Crystal; Symmetry; Case; Functional; Remark; Substitution energy [eV]
Ti2NbHf2C5; R-3m, no. 166; Ag on the Ti site (AgTi), site fraction 1/8; r²SCAN+SOC; doubtful: it includes the strain energy of another functional's geometry; 7.68
AlGa7P2As6; R3m, no. 160; Zn on the Ga site (ZnGa) (site 4 of 7), site fraction 1/21; MACE-MPA-0 (machine-learned potential); -; 0.21
MoWTa2S8; P3m1, no. 156; Y on the Ta site (YTa) (site 1 of 2), site fraction 1/6; rVV10; -; 0.30
ordered ScP0.5As0.5; R-3m, no. 166; N on the P site (NP), site fraction 1/13; r²SCAN+rVV10+SOC; -; 0.75